Computed values

We ran PBEsol on Nb₂CN (P3m1) ((0001) biaxial strain, ε = -1.5%) and found that its strain perpendicular to the (0001) plane is 1.954 %.
When VPt2Se4Te2 (P-3m1) (+1% biaxial strain in the (0001) plane) is calculated with PBE+D3(BJ), the strain perpendicular to the (0001) plane is -1.256 %.
When ZnSe (R3m) ((0001) biaxial strain, ε = +1%) is calculated with PBEsol, the strain perpendicular to the (0001) plane is -0.634 %.
When Si₃CGe₂ (P3m1) ((0001) biaxial strain, ε = +2.25%) is calculated with PBEsol, the strain perpendicular to the (0001) plane is -0.870 %.
We ran PBEsol on Nb₆WC₂N₅ (P3m1) ((0001) biaxial strain, ε = +1%) and found that its strain perpendicular to the (0001) plane is -0.381 %.
When ScInGa₂O₆ (P3m1) ((0001) biaxial strain, ε = +0.5%) is calculated with PBEsol, the strain perpendicular to the (0001) plane is -0.384 %.
We ran PBE+D3(BJ) on TiSnS4 (P-3m1) (+0.8% biaxial strain in the (0001) plane) and found that its strain perpendicular to the (0001) plane is -0.520 %.
When Al₆As₅Sb (P3m1) ((0001) biaxial strain, ε = +1%) is calculated with PBE, the strain perpendicular to the (0001) plane is -0.483 %.
We ran PBE on La2LuAlO6 (R-3) (-0.75% biaxial strain in the (0001) plane) and found that its strain perpendicular to the (0001) plane is 0.574 %.
When Hf₂NbO₆ (P3̄m1) ((0001) biaxial strain, ε = +1.5%) is calculated with r2SCAN, the strain perpendicular to the (0001) plane is -1.924 %.
We ran PBEsol on Mo₆Cu₇ (R3̄m) ((0001) biaxial strain, ε = +1%) and found that its strain perpendicular to the (0001) plane is -0.747 %.
When VMoS₂Se₂ (P6̄m2) ((0001) biaxial strain, ε = +1.6%) is calculated with PBE+D3(BJ), the strain perpendicular to the (0001) plane is -0.612 %.
When CdSiAs₂ (R3m) ((0001) biaxial strain, ε = -1.2%) is calculated with PBEsol, the strain perpendicular to the (0001) plane is 0.845 %.
When WMo3N4 (P-3m1) (+2% biaxial strain in the (0001) plane) is calculated with PBE, the strain perpendicular to the (0001) plane is -1.113 %.
When ordered InTe₀.₁₂₅S₀.₁₂₅Se₀.₇₅ (R3m) ((0001) biaxial strain, ε = -1%) is calculated with PBE+D3(BJ), the strain perpendicular to the (0001) plane is 0.746 %.
When CoZnAsBr (R3m) (+2.4% biaxial strain in the (0001) plane) is calculated with PBEsol, the strain perpendicular to the (0001) plane is -1.574 %.
We ran rev-vdW-DF2 on C (R3̄m) ((0001) biaxial strain, ε = +2%) and found that its strain perpendicular to the (0001) plane is 0.561 %.
When ordered InP₀.₆As₀.₄ (R3m) ((0001) biaxial strain, ε = -1.2%) is calculated with PBEsol, the strain perpendicular to the (0001) plane is 0.739 %.
We ran PBE+D3(BJ) on Pt₃S₂Se₄ (P3m1) ((0001) biaxial strain, ε = +1%) and found that its strain perpendicular to the (0001) plane is -1.448 %.
We ran PBEsol on W₂MoN₃ (P6̄m2) ((0001) biaxial strain, ε = +2%) and found that its strain perpendicular to the (0001) plane is -1.352 %.
We ran PBE+D3(BJ) on VTaSe₄ (P6̄m2) ((0001) biaxial strain, ε = -2%) and found that its strain perpendicular to the (0001) plane is 0.927 %.
When TaCr₅N₆ (P6̄m2) ((0001) biaxial strain, ε = +1.5%) is calculated with PBE, the strain perpendicular to the (0001) plane is -0.582 %.
We ran PBE+D3(BJ) on ordered HfS₁.₇₅Se₀.₂₅ (P3m1) ((0001) biaxial strain, ε = -0.75%) and found that its strain perpendicular to the (0001) plane is 0.287 %.
We ran LDA on ordered Hf₀.₅Zr₀.₅N (P6̄m2) ((0001) biaxial strain, ε = -0.8%) and found that its strain perpendicular to the (0001) plane is 0.420 %.